Calculated properties

1. Al3AgAs2Te2 (P-4m2), -1.6% biaxial strain in the (100) plane: DFT (PBEsol) (remark: doubtful) static dielectric constant 11
2. CdK2Cs2P2 (R-3m): DFT (PBEsol) (remark: doubtful) static dielectric constant 9